We ran r²SCAN+rVV10 on a surface Pt atom (bonded to H and 9 Pt; level with the adsorbate-free surface's top heavy atom; one of 2 alike) beside reacted SiH(NMe2)3 (split into C6H18N3Si (on Pt) and H (on Pt)) on adsorbate-free Pt (111) facet (surface coverage 0.94 nm⁻²) (remark: other products may be lower) and found that its bond distance R(Pt–H) is 1.87 angstrom, its smallest bond length d(Pt–Pt) is 2.71 angstrom and its longest Pt-Pt bond distance is 2.90 angstrom.